a-HfO2 (6.7 OH/nm²), reaction [C5H7O2]* + HfCl4 → Cl* + [C5H7O2]HfCl3* at a full inhibitor layer of acetylacetone (enol) (bound by Hacac + OH* → C5H7O2* + H2O; 3.3 per nm²), 1.19 nm² surface unit cell
functional: ωB97M-V//r2SCAN+rVV10
remark: not checked against measurements; one patch of a glass that a learned potential made; the top may be a constrained point on the way into the layer
transition-state energy (relative to the separated reactants): -0.70 eV

a-SiO2 (4.1 OH/nm²), reaction [C4H9O3P]H* + HfCp2Me2 → [C4H9O3P]Hf(C5H5)2Me* + CH4 (HfCp2Me2 = bis(cyclopentadienyl)dimethylhafnium) at a full inhibitor layer of butylphosphonic acid (bound by BuPO3H2 + OH* → PC4H10O3* + H2O; 3.4 per nm²), 1.45 nm² surface unit cell
functional: optB88-vdW//r2SCAN+rVV10
remark: not checked against measurements; one patch of a glass that a learned potential made; the slab has a lower form
transition-state energy (relative to the separated reactants): -0.40 eV
activation barrier (from the adsorbed state): 0.70 eV
reaction energy (from the separated reactants to the adsorbed products): -2.30 eV
reaction energy (from the separated reactants to the separated products): -2.35 eV